DFT results

We ran HSE06+D3(BJ) on TeOI<sub>2</sub> (No. 59) and found that its calculated E<sub>g</sub> (direct) is 1.988 eV.

When YbSbO<sub>4</sub> (No. 141) is calculated with PET-OMat-S (machine-learned potential), the atomic volume is 14.5 Å3/atom.

We ran GFN1-xTB (tight binding) on Ga<sub>2</sub>AlAs<sub>3</sub> (No. 36) (under uniaxial strain of -1.5% in the [100] direction) and found that its atomic volume is 23.0 Å3/atom.

When CrRh<sub>6</sub>Ru (No. 123) is calculated with DFT-PBEsol, the E<sub>f</sub> is -0.03 eV/atom.

We ran evGW0@PBEsol on MgZnS2 (P-4m2) (+1.5% biaxial strain in the (001) plane, other dimensions held) and found that its calculated E<sub>gap</sub> is 4.07 eV.

When LaHg<sub>2</sub>Zn (No. 225) is calculated with DFT (LDA), the bulk elastic modulus is 75 GPa.

We ran DFT-HSE06 on Y2CoPt (P4/mmm) (on the lattice of Y2CoNi) and found that its DOS near E<sub>F</sub> (about ±0.2 eV) is 0.383 states/eV per atom, its spin polarisation in the vicinity of the Fermi level is 28.82 %, its VRH shear modulus G is 50.87 GPa, its Young's modulus (Voigt–Reuss–Hill average) is 130.2 GPa, its elastic stiffness coefficient c<sub>11</sub> is 169.1 GPa and its elastic stiffness coefficient c<sub>12</sub> is 68.62 GPa.

When ordered Cd<sub>0.75</sub>Hg<sub>0.25</sub>Te (No. 25) is calculated with DFT-HSE06, the total energy with respect to the I-42m-ordered phase is -0.343 meV per atom.